Computed values

We ran r2SCAN on the Sr-Pd-Cu compound Sr₂PdCu (P2₁/m) and found that its ρλ along the worst axis is 34.9 ×10⁻¹⁶ Ω m². We ran r2SCAN on VCuZn (I4mm) and found that its ρλ along the worst axis is 24.0 ×10⁻¹⁶ Ω m².